DFT results

| Crystal | Symmetry | Case | Method | Remark | Result |
|---|---|---|---|---|---|
| interstitial H at the Σ3 (112)[1-10] symmetric tilt grain boundary in fluorite CoSi2 | - | one solute atom per 1.04 nm² | PBEsol | not checked against measurements; the fracture surfaces are metastable | free-surface minus interface segregation energy per solute atom (Rice-Wang, negative = embrittling), with the most stable site on either fracture surface -0.83 eV |
| InGaZnO₄ in the amorphous state | - | O atom (bonded to 1 Ga and 2 Zn at 1.81 to 1.97 Å), defect-free, quenched sample 8 | r²SCAN | such values missed their lab check; a learned potential made the glass | electric quadrupole coupling constant C_Q of the O-17 nucleus 6.32 MHz; η (EFG) 0.30 |
| Mo₂N | I4₁/amd | vacancy-assisted tantalum migration, on Mo's site, paired with a vacancy of Mo | PBEsol on r2SCAN geometries | the same calculation in r2SCAN missed its lab check; the host's order may not be its lowest; the perfect host can distort, which makes this less sure; a lower path may be missing | extrinsic diffusion activation energy (fixed vacancy concentration) 2.68 eV |
| gas-phase dissociative ionization e⁻ + SiEt(NMe2)3 → Si(NMe2)3 + C2H5⁺ + 2 e⁻ | - | - | ωB97M-V//ωB97X-D3(BJ) | not checked against measurements | 0 K thermochemical limit for the reaction 11.83 eV |
| reaction Ru(CH₃)Cl₃* + H* → RuCl₃* + CH₄* on the Ru(0001) surface | - | - | RPBE//rev-vdW-DF2 | this method puts whole depositions too far uphill | reaction energy with each species adsorbed separately 0.04 eV |
| the gas-phase dissociation Nb(NH2) → Nb + NH2 | - | - | PBE0-D3(BJ)//ωB97X-D3(BJ) | not checked against measurements | bond dissociation energy (BDE) at 0 K 3.79 eV |
| Ti-doped polar orthorhombic ZrO₂ (Pca2₁) with Ti on 6.25% of cation sites | - | (001) film at -2% biaxial strain, one quasi-random Zr30Ti2O64 cell, uniform polarization reversal with the polar and spacer layers swapping roles | r²SCAN | the same calculation in r2SCAN+rVV10 missed its lab check; real films switch at far lower fields | theoretical intrinsic coercivity from the steepest slope of the polarization-reversal path, forward 11.1 MV/cm; intrinsic coercive field from max. dE/dP along the path, backward switching 11.2 MV/cm |
| B2* dissociation to 2 B* on Rh(111) | - | - | RPBE//rev-vdW-DF2 | - | E_a from the adsorbed reactant 0.63 eV |